First-principles data

## LiCu3 intermetallic (Pmm2)
DFT-r2SCAN results
heat of formation: 0.0 eV/atom

## LaCu2Ga3 intermetallic (P6/mmm), under biaxial strain of +1.6% in the (10-10) plane
DFT-PBEsol results
calculated band gap: 0.0 eV

## CaMgAsCl (R-3m), at p = 6 GPa
DFT (LDA) results
cell volume per atom: 21 A^3/atom

## LaInSb2Te6 (Imm2)
HISS results
cell volume per atom: 33 A^3/atom

## NbRuIrMo (Pmmm)
DFT-r2SCAN results
average DOS within approximately ±0.2 eV of the Fermi level: 0.977 states/eV per atom
average Fermi velocity: 5.447 10⁵ m/s

## Cd2Be4S3Se3 (P3m1)
DFT-HSE06 results
heat of formation: -0.9 eV/atom

## Ba2RhNbO6 (Fm-3m)
DFT-HSE06 results
calculated band gap: 2.9 eV

## Hf2Ti2O (hafnium titanium oxide) (P-3m1)
DFT-PBEsol results
C33: 236.1 GPa
C44: 76.50 GPa
VRH Poisson's ratio: 0.318
speed of sound (longitudinal, polycrystalline): 4.752 km s⁻¹
speed of sound (shear waves, polycrystal): 2.455 km s⁻¹
elastic Debye temperature θD: 324.2 K

## Sn3Ge8C (P3m1)
DFT-r2SCAN results
average DOS within approximately ±0.4 eV of the Fermi level: 0.174 states/eV per atom

## LaAu4Pd intermetallic (F-43m)
DFT-HSE06 results
cell volume per atom: 20 A^3/atom

## SrCaHf2O6 (Imm2)
DFT-r2SCAN results
directionally averaged hole effective mass (harmonic mean): 0.820 m_0

## AsSeCl (C2/m), at p = 2 GPa
r²SCAN+D3(BJ) results
minimum optical phonon frequency ω_min at the Γ point (imaginary modes negative): 62.58 cm⁻¹

## CuGaC4P4 (P-43m)
DFT-r2SCAN results
theoretical density: 1.730 g/cm³
mean nearest-neighbour (NN) spacing: 1.658 Å
a: 6.642 Å
⟨dNN⟩ for P: 1.546 Å

## In2Al3P5 (I-4m2), at 3 GPa
PET-OMat-S (machine-learned potential) results
remark: without LO-TO splitting
top zone-centre optical mode: 454 cm⁻¹

## Y2ScZn3 intermetallic (P4/mmm)
DFT-r2SCAN results
cell volume per atom: 21 A^3/atom

## Hf2SiPTe2 (P-4m2)
HSE06+D3(BJ) results
C33: 71.85 GPa
C44: 42.85 GPa
VRH Poisson's ratio: 0.200